First-principles data

According to vdW-DF-C09, a 2D form of PtO2 (bilayer, parallel stacking, O over O) has an ionization potential of 7.03 eV.
At the HSE06@PBE level, Cd2ZnSeSTe (space group Pmn21) (periodic 2/2 multilayer) shows a calculated band gap of 1.18 eV.
At the PBE level, WMo3 (space group P4/mmm) shows an electronic DOS in a window of about ±0.4 eV centered on the Fermi energy of 0.595 states/eV per atom.
According to HSEsol, a 2D form of ZrS2 (bilayer, 180° twist, S on top of S) has an ionization potential of 6.97 eV.
At the PBE+D3(BJ) level, a 2D form of InGaS2 (parallel bilayer, S-on-Ga stacking) shows an adhesion energy between the two layers of 0.283 J m-2.
According to SevenNet-l3i5 (machine-learned potential), Mg2TeSe (space group P4/mmm) (periodic 3/3 multilayer) has an E_f of -0.98 eV/atom.
At the SevenNet-l3i5 (machine-learned potential) level, Ga2AlInO6 (space group Pm) (2 + 2 superlattice) shows a volume of 11.5 Å^3/atom.
According to HSE06, Na2Ag2TeSe (space group P4/nmm) (periodic 2/2 multilayer) has a calculated band gap of 1.01 eV.
At the PBE+D3 level, a sheet of Sb2SSeTe (remark: doubtful) shows an EA of 4.90 eV.
At the HSE06 level, a 2D form of ScBiSe2Te (double layer, 180° relative rotation, Te over a deeper Se site) (remark: doubtful) shows an EA of 3.63 eV.
At the PBE level, HfZrSSeTe2 (space group P3m1) (periodic 1/1 multilayer) shows an electronic DOS in a window of about ±0.4 eV centered on the Fermi energy of 0.236 states/eV per atom.
According to HSE06, a sheet of MoSTe (two layers, parallel, S over Mo) (remark: doubtful) has an ionization potential of 3.61 eV.
At the LDA level, Co3Pd (space group Imm2) shows a net magnetization of 1.35 μB/atom.
According to PET-OMat-S (machine-learned potential), SnPb (space group P4/nmm) (periodic 2/2 multilayer) has a volume of 30.0 Å^3/atom.
At the SevenNet-0 (machine-learned potential) level, FeCoPdPtB4 (space group P1) (periodic 2/2 multilayer) (remark: doubtful: it relaxed to a cell whose proportions differ from the given one's by over 8%) shows a volume of 9.6 Å^3/atom.
According to mBJ, In2AlGaN4 (space group Pm) (periodic 1/1 multilayer) has a calculated band gap of 1.97 eV.
At the GFN1-xTB (tight binding) level, SiC3 (space group P-4m2) shows a volume of 8.2 Å^3/atom.
According to HSE06@PBE, Sn2SeS3 (space group C2) has a calculated band gap of 2.63 eV.
According to MS2, a 2D form of PtS2 (bilayer, 180° twist, S on top of S) has an EA of 4.62 eV.
At the r2SCAN level, Al4PAs2Sb (space group Amm2) shows a calculated band gap of 1.10 eV.
According to PET-OMat-S (machine-learned potential), MnCoPt2Pd2Ni2 (space group Pmmm) (periodic 2/2 multilayer) has an E_f of -0.14 eV/atom.
At the rev-vdW-DF2 level, a 2D form of CdSiSeTe2 (remark: doubtful) shows an electron work function of 4.76 eV.
At the PBEsol level, PbSiSnGe (space group Pm) (1 + 1 superlattice) shows a volume of 29.0 Å^3/atom.
At the r2SCAN level, Pt2GeSi (space group Pmc21) shows an electronic DOS in a window of about ±0.4 eV centered on the Fermi energy of 0.235 states/eV per atom.
At the PBE+D3(BJ) level, a 2D form of BiSbSe2Te (parallel bilayer, Se-on-Sb stacking) shows a calculated minimum vertical band gap of 0.725 eV.
According to vdW-DF-C09, a 2D form of BiSbSe3 (bilayer, one layer rotated by 180°, Se over deeper-lying Se) has an adhesion energy between the two layers of 0.402 J m-2.
At the PBEsol level, Si3CSn2 (space group I-4m2) shows a volume of 20.1 Å^3/atom.
At the r2SCAN level, V2TaNbO8 (space group P-4m2) (periodic 2/2 multilayer) (remark: doubtful: it includes the strain energy of another functional's geometry) shows an E_f of -2.86 eV/atom.
At the r2SCAN level, GaAlO3 (space group Cm) shows a harmonic average of the effective mass of holes over crystal directions of 3.617 mₑ.
At the PBEsol level, IrCo2Pt (space group C2/m) shows a lattice parameter a of 8.545 Å, a cell length b of 2.646 Å, a c-axis length of 4.602 Å, a density of 16.39 g/cm3, a mean NN distance of 2.576 Å and an angle β between the conventional lattice vectors a and c of 100.3 degrees.
According to r2SCAN, Hf2GeSiO8 (space group Cmmm) has a density of 7.736 g/cm3, a mean NN distance of 1.867 Å, a lattice parameter a of 6.399 Å, a cell length b of 6.552 Å, a c-axis length of 5.997 Å and a mean nearest-neighbour (NN) distance of hafnium for a coordination number of 6 of 2.054 Å.
According to PBE+D3(BJ), a 2D form of In2SeS (untwisted bilayer, Se facing a hollow of the other layer) (remark: doubtful) has an EA of 4.86 eV.